DFT results

ZrTi7Ni5 intermetallic (space group Imm2) by r2SCAN -> plasma frequency 1.90 eV, rms Fermi velocity 1.32 ×10⁵ m/s, resistivity times mean free path 19.3 ×10⁻¹⁶ Ω m², lowest plasma frequency 1.76 eV, highest plasma frequency 2.04 eV, resistivity times mean free path along best axis 16.5 ×10⁻¹⁶ Ω m²
La3Rh6Bi5 (space group Pmmn) by r2SCAN -> plasma frequency 2.19 eV, rms Fermi velocity 2.70 ×10⁵ m/s, resistivity times mean free path 30.4 ×10⁻¹⁶ Ω m², lowest plasma frequency 1.84 eV, highest plasma frequency 2.76 eV, resistivity times mean free path along best axis 21.2 ×10⁻¹⁶ Ω m²
Mg3Rh3CuGa2 intermetallic (space group P-62m) by r2SCAN -> plasma frequency 4.97 eV, rms Fermi velocity 6.90 ×10⁵ m/s, resistivity times mean free path 14.3 ×10⁻¹⁶ Ω m², lowest plasma frequency 4.35 eV, highest plasma frequency 5.25 eV, resistivity times mean free path along best axis 13.7 ×10⁻¹⁶ Ω m²
Hf2TiAu intermetallic (space group P4/mmm) by r2SCAN -> plasma frequency 3.18 eV, rms Fermi velocity 2.94 ×10⁵ m/s, resistivity times mean free path 15.8 ×10⁻¹⁶ Ω m², lowest plasma frequency 2.54 eV, highest plasma frequency 3.46 eV, resistivity times mean free path along best axis 14.0 ×10⁻¹⁶ Ω m²